DFT results

Formula  Symmetry  System  Theory  Result
tetragonal VTe4  No. 125  -  PBEsol+DMFT  long-time d-shell moment in the paramagnet (maximum over sites) 1.570 Bohr magnetons; largest instantaneous d-electron local moment 2.266 Bohr magnetons
tetragonal HfRu2FeC  No. 123  neutral N interstitial (N_i), 30-atom cell, from the pure elements  r2SCAN meta-GGA  E_f 0.70 eV
triclinic SnGe5SeTe5  No. 1  -  DFT-LDA  calculated largest spacing between adjacent energy levels near the Fermi level 0.417 eV; calculated gap between the highest occupied and lowest unoccupied levels 0.417 eV
trigonal SrMg5P4  No. 164  -  r2SCAN+D3(BJ)-ATM  cell volume per atom 21.0 Å3/atom